r2SCAN meta-GGA gives Bi1 Nb1 O6 Sr2 (space group #12) an electron effective mass of 0.50 m0.
rev-vdW-DF2 gives Ge2 Pt2 Y1 (space group #129) (at 6 GPa) a near-Fermi-level density of states (DOS, window half-width ≈ 0.2 eV) of 0.493 states/eV per atom.
HSE06 hybrid DFT gives ordered K0.5Na0.5Sr0.5Ca0.5Cl3 (space group #146) (on the lattice of KNaSrCaBr6) a calculated band gap of 6.2 eV.
HSEsol predicts that Rb3RhH6 (space group Fm-3m) (at 3 GPa) has an optical absorption threshold at 10 per micron of 5.551 eV, a spectral reflectance at 589 nm of 9.362 %, a real part of the complex refractive index at 589 nm of 1.882, an optical constant k at λ = 589 nm of 0.000, a real part of the complex refractive index at 193 nm of 2.078 and an optical constant k at λ = 193 nm of 1.374.
r2SCAN meta-GGA gives Al1 Se3 Ti1 (space group #62) (remark: doubtful: the run may have ended in a false, metastable or unconverged electronic or spin state) a near-Fermi-level density of states (DOS, window half-width ≈ 0.4 eV) of 0.399 states/eV per atom.
B3LYP gives Si4Ge3Sn (space group Pmm2) (+4.5% biaxial strain in the (010) plane, other dimensions held) a calculated band gap of 1.1 eV.
DFT-LDA predicts that Fe4 Pd1 Pt1 (space group #216) (+1% uniaxial strain along [001]) has a magnetic moment of 1.6 μB/atom.
HSE06+D3(BJ) gives Bi2Te3-type indium sesquitelluride (space group #166) (+2.25% shear strain between [1-100] and [11-20]) a near-Fermi-level density of states (DOS, window half-width ≈ 0.2 eV) of 0.171 states/eV per atom, a strain-induced change in total energy of 1.239 meV per atom and a τ_shear of 0.612 GPa.